| crystal | system | theory | remark | quadrupole coupling C_Q of ⁶⁷Zn [MHz] |
|---|---|---|---|---|
| a-InGaZnO4 | Zn atom (bonded to 4 O; to 5 O without the defect; 2.77 Å from the defect) at an O vacancy holding two H (charge +2; as one H on metal and a hydroxyl; the missing O was bonded to 3 In and 1 Ga; nearest metals In at 2.1 Å, In at 2.2 Å, Ga at 2.3 Å, In at 2.4 Å and Ga at 3.4 Å) | LAK on r²SCAN geometries | such values missed their lab check; a learned potential made the glass | -18.1 |